Computed values

We ran DFT-r2SCAN on Ba3SrTa4Ir4 (I4mm) and found that its ΔH_f is -0.39 eV/atom.